First-principles data

Calculations on LiIBr2 in P63/mmc, No. 194 (under uniaxial strain of -1% in the [1-100] direction) with DFT (r2SCAN) yield a volume of 31.3 Å³ per atom.

Calculations on Ag2ICl in P4/mmm with DFT (PBEsol) yield a volume of 23.8 Å³ per atom.